First-principles data

- Al₂O₃ on In₀.₅Ga₀.₅As(001) with As termination, As atom (bonded to 1 As at 2.55 Å, 1 Ga at 2.59 Å and 1 In at 2.76 Å; 0.0 Å from the defect's centre; 0.9 Å into the In0.5Ga0.5As from the interface) at an As dangling bond (backed by one Al, one Ga and one In) (charge +1; 0.9 Å into the In0.5Ga0.5As from the interface) in a stack: DFT-HSE06 (remark: one small model of the interface; the alloy is an ordered stand-in; atoms move off their sites; the defect has rebonded away from its first site) ground-state As partial charge from intrinsic atomic orbitals -0.14 e